Calculated properties

With r2SCAN, we obtain for a neutral vacant silicon site (Va_Si) in Ba3Fe3Si2TaO14 in No. 150 (simulation box of 46 atoms) (remark: not the ground state) a mean outward shift of the defect site's first shell of neighbours of 0.018 Å and a largest shift of a host atom of 1.291 Å. Calculations on neutral antisite gallium on the arsenic sublattice (Ga_As) in Ga4NP2As in No. 156 (simulation box of 32 atoms) with r2SCAN yield a mean outward shift of the defect site's first shell of neighbours of 0.028 Å and a largest shift of a host atom of 0.075 Å. Calculations on a neutral Mg vacancy (site 2 of 5) in Mg12PdIn3 in P4/mmm (32-atom cell) with r2SCAN yield a mean outward shift of the defect site's first shell of neighbours of -0.039 Å and a largest shift of a host atom of 0.063 Å. Calculations on neutral antisite silicon on the indium sublattice (Si_In) in Rh2InSi in No. 123 (simulation box of 32 atoms) with r2SCAN yield a mean outward shift of the defect site's first shell of neighbours of -0.047 Å and a largest shift of a host atom of 0.056 Å. Calculations on a neutral vacant lanthanum site (Va_La) in Mg6LaIn2 in No. 123 (simulation box of 36 atoms) with r2SCAN yield a mean outward shift of the defect site's first shell of neighbours of 0.002 Å and a largest shift of a host atom of 0.025 Å. Calculations on a neutral Nb vacancy in Nb2VO6 in P42/mnm (36-atom cell) with r2SCAN (remark: not the ground state) yield a mean outward shift of the defect site's first shell of neighbours of 0.229 Å and a largest shift of a host atom of 0.341 Å. Calculations on neutral antisite germanium on the silicon sublattice (Ge_Si) (site 4 of 7) in Sn2Ge3Si7 in No. 6 (simulation box of 24 atoms) with r2SCAN yield a mean outward shift of the defect site's first shell of neighbours of 0.036 Å and a largest shift of a host atom of 0.040 Å. With r2SCAN, we obtain for a neutral vacant calcium site (Va_Ca) in SrCaCu2P2 in No. 164 (simulation box of 24 atoms) a mean outward shift of the defect site's first shell of neighbours of -0.027 Å and a largest shift of a host atom of 0.089 Å.